First-principles data

## gas-phase reaction e + SnCl3(NC4H8) → SnCl2(NC4H8) + Cl⁺ + 2e, ligand: pyrrolidino
ωB97M-V//ωB97X-D3(BJ) results
remark: not checked against measurements
thermochemical onset at 0 K: 16.16 eV